When trigonal Cs2LiCoH6 (P-3m1) is calculated with r2SCAN+rVV10, the net spin moment is 0.00 μ_B/atom.
When cubic Os2TiAl (Fm-3m) is calculated with PBEsol, the net spin moment is 0.00 μ_B/atom.
We ran PBEsol on hexagonal Pa2CdC (P6_3/mmc) and found that its net spin moment is 0.00 μ_B/atom.
When hexagonal Ba3Ni2 (P-6m2) is calculated with r2SCAN, the net spin moment is 0.27 μ_B/atom.